SrMnSeO6 (P312); r2SCAN+U (remark: without LO-TO splitting); top zone-centre optical mode: 714 cm⁻¹
FeInCrF6 (C2); r2SCAN+U (remark: has imaginary modes); largest imaginary phonon frequency: -90 cm⁻¹; upper limit of the phonon spectrum: 572 cm⁻¹; highest Γ-point LO phonon wavenumber: 568 cm⁻¹